{"compound": "ordered Tl2Se2.5Te0.5", "space_group": "I4/m, no. 87", "system": "1 GPa", "method": "HSE06", "computed band gap [eV]": 0.00}
{"compound": "CoPd3", "space_group": "P4/nmm, no. 129", "expt.": "CoPd3 (phase not stated): saturation moment per atom 0.84 μB", "method": "r2SCAN+rVV10", "net moment [μB/atom]": 0.72}
{"compound": "NaRhSe2", "space_group": "R-3m, no. 166", "method": "r2SCAN", "mean electron mass [m_e]": 0.31}
{"compound": "ordered Cd0.25Hg0.5Zn0.25Te", "space_group": "P-4m2, no. 115", "method": "HSE12", "computed band gap [eV]": 1.08}
{"compound": "Ag2CuAu9", "space_group": "C2/m, no. 12", "system": "+1.5% isotropic strain within the (100) plane", "method": "r2SCAN", "computed band gap [eV]": 0.00}
{"compound": "TaPt6Sn", "space_group": "P4/mmm", "method": "HSE06", "bulk modulus [GPa]": 242}
{"compound": "CS2", "space_group": "Cmce", "system": "at 1 GPa", "method": "r2SCAN+D3(BJ)", "remark": "doubtful", "hole mass (harmonic mean over directions) [m_e]": 0.982}
{"compound": "Co2Sn", "space_group": "P63/mmc, no. 194", "method": "LDA", "density of states within about 0.2 eV of the Fermi level [states/eV per atom]": 1.779, "spin polarisation near the Fermi level [%]": -59.11, "largest spin moment on one atom [μB]": 0.979}
{"compound": "C4H8N10O8", "space_group": "P-1, no. 2", "system": "3 GPa", "method": "rVV10", "hole mass (harmonic mean over directions) [m_e]": 3.135}
{"compound": "TaRuNi4", "space_group": "F-43m", "method": "SevenNet-0 (machine-learned potential)", "remark": "without LO-TO splitting", "top optical phonon [cm-1]": 416}
{"compound": "YV2Ru3", "space_group": "P4/mmm", "system": "at 12 GPa", "method": "PBEsol", "density of states within about 0.2 eV of the Fermi level [states/eV per atom]": 0.900}
{"compound": "HfCoSi", "space_group": "Pnma, no. 62", "method": "PBEsol", "volume [Å³/atom]": 14.0}
{"compound": "Cs2NaNF6", "space_group": "Fm-3m, no. 225", "system": "9 GPa", "method": "r2SCAN", "mean electron mass [m_e]": 1.54}
{"compound": "Pb3Hg5Se8", "space_group": "P3m1", "system": "on the lattice of Pb3Hg5S8", "method": "HSE06", "computed band gap [eV]": 0.67}
{"compound": "V4Cr", "space_group": "R-3m", "method": "BEEF-vdW", "density of states within about 0.2 eV of the Fermi level [states/eV per atom]": 1.476}
{"compound": "AgCu8", "space_group": "P-31m", "method": "EAM (force field)", "lowest optical phonon at the zone centre (negative if imaginary) [cm⁻¹]": 56.76}
{"compound": "GaBN2", "space_group": "P-6m2", "system": "at 4 GPa", "method": "r2SCAN+D4", "volume [Å³/atom]": 11.4}
{"compound": "B6NP5", "space_group": "Pmm2, no. 25", "method": "PBEsol", "energy of formation [eV/atom]": -0.39}
{"compound": "CsNa2Bi", "space_group": "Fm-3m, no. 225", "method": "MACE-MPA-0 (machine-learned potential)", "energy of formation [eV/atom]": -0.34}
{"compound": "Ni3C", "space_group": "P6322, no. 182", "system": "+0.75% isotropic strain within the (10-10) plane", "method": "r2SCAN", "density of states within about 0.2 eV of the Fermi level [states/eV per atom]": 0.618, "energy relative to the unstrained cell [meV/atom]": 1.002, "mean in-plane stress, positive in tension [GPa]": 2.132}
{"compound": "NaLiBeGeSe4", "space_group": "I-4, no. 82", "system": "+0.5% uniaxial strain parallel to [001]", "method": "vdW-DF3-opt1", "computed smallest direct gap [eV]": 2.342}
{"compound": "Ge4SSe2Te", "space_group": "Pm", "system": "+1.5% shear strain between [010] and [100]", "method": "rev-vdW-DF2", "computed band gap [eV]": 0.49}
{"compound": "CsCl-type YPd", "method": "r2SCAN", "bulk modulus [GPa]": 97}
{"compound": "C7BrF4N", "space_group": "Pna21, no. 33", "system": "3 GPa", "method": "revM11", "computed band gap [eV]": 9.08}
{"compound": "CF4 phase II", "system": "+1% isotropic strain within the (001) plane", "method": "r2SCAN+rVV10", "computed band gap [eV]": 10.47}
{"compound": "SnTeS4", "space_group": "P-1, no. 2", "system": "-1% isotropic strain within the (100) plane", "method": "r2SCAN+D3(BJ)", "computed band gap [eV]": 1.04}
{"compound": "Sc5PSe4", "space_group": "I4/m", "method": "LDA", "density of states within about 0.2 eV of the Fermi level [states/eV per atom]": 0.522}
{"compound": "ordered Ca2IrCoAl0.5Ga0.5", "space_group": "C2, no. 5", "method": "MACE-MPA-0 (machine-learned potential)", "bulk modulus [GPa]": 71}
{"compound": "ordered Mg0.25Cd0.75Se0.5Te0.5", "space_group": "Cmm2, no. 35", "method": "HSE06", "remark": "doubtful", "extinction coefficient at 589 nm": 0.232}
{"compound": "YFe2C2", "space_group": "I4/mmm, no. 139", "method": "PET-OMat-S (machine-learned potential)", "remark": "without LO-TO splitting", "top optical phonon [cm-1]": 573}
{"compound": "Sc3NbMn4", "space_group": "Pmmm, no. 47", "method": "r2SCAN", "density of states within about 0.2 eV of the Fermi level [states/eV per atom]": 1.031, "spin polarisation near the Fermi level [%]": -43.91, "largest spin moment on one atom [μB]": 3.323}
{"compound": "Al3NP2", "space_group": "P3m1, no. 156", "system": "lattice parameters set to Ga3NP2 values", "method": "r2SCAN", "mean distance to the nearest neighbour [Å]": 2.141}